Simulation summary

We ran r2SCAN on the (100) surface plane of diaspore (AlO(OH)) (Pnma) and found that its surface energy σ is 0.74 J/m². In the lab, AlO(OH) (boehmite, Cmcm) shows a mean surface energy of 0.5 J/m² (surface enthalpy).
We ran r2SCAN on Mg3Pd (P63cm) and found that its net magnetization is 0.00 μB per atom.